DFT results

Q: What does PBEsol+DMFT at 600 K with a fixed double counting give for ScMn4C3 (P4/mmm) (double counting: fixed, bands: pbesol, kelvin: 600)?
A: The magnetic-ion contribution to the states at the poorer edge of the DMFT gap (0 if there is no gap or a wide band sets it) is 0.00 %.